Simulation summary

DFT-r2SCAN run on Al1 Ni1 [Pm-3m], vacancy-mediated migration of niobium, on Al's site, paired with a vacancy of Al finished: Bader charge on Nb at the saddle point = 1.14 e, magnetic moment of Nb at the transition state = 0 Bohr magnetons, saddle-point relaxation volume = 6.4 Å³, shortest Nb-Ni interatomic distance at the saddle point = 2.47 Å, shortest Nb-Al interatomic distance at the saddle point = 2.84 Å
DFT-r2SCAN run on monoclinic HfO2, niobium incorporated on the hafnium sublattice adjacent to sulfur incorporated on the oxygen sublattice (NbHf–SO), charge +1, on the O site with 3 Hf at 2.04 to 2.14 Å, atom: Nb with 6 O at 1.93 to 2.25 Å and 1 S at 2.32 Å, part of the defect finished: net Bader charge on Nb in the ground state = 2.67 e